{"compound": "Ag₂CdSiS₃Se", "space_group": "Cm, no. 8", "method": "DFT-LDA", "formation energy [eV atom⁻¹]": -0.5}
{"compound": "IrCoAl2", "space_group": "Fm-3m", "method": "r2SCAN+rVV10", "formation energy [eV atom⁻¹]": -0.8}
{"compound": "KIrS2", "space_group": "P3m1", "method": "PET-OMat-S (machine-learned potential)", "formation energy [eV atom⁻¹]": -0.6}
{"compound": "B₇N₂P₄As", "space_group": "R3m, no. 160", "method": "DFT (PBEsol)", "polycrystalline transverse sound velocity [km s⁻¹]": 6.092, "elastic-constant Debye temperature TD [K]": 923.3}
{"compound": "K2LiAgThO4", "space_group": "Cm", "method": "DFT (PBEsol)", "electron effective mass m* [m₀]": 0.76}
{"compound": "Ca₅As₈", "space_group": "C2/m, no. 12", "method": "DFT (PBEsol)", "remark": "doubtful", "mean high-frequency relative permittivity": 13.82, "static refractive index n(0) averaged over directions": 3.718}
{"compound": "YNaSTe", "space_group": "R3m", "system": "on the lattice of YInSTe", "method": "N12-SX", "calculated energy band gap [eV]": 2.1}
{"compound": "Al₃P₂As", "space_group": "Pmm2, no. 25", "method": "DFT (PBEsol)", "formation energy [eV atom⁻¹]": -0.5}